Computed values

crystal  space group  method  calculated band gap [eV]
HfZrCu  P4/mmm  hybrid DFT (HSE06)  0.00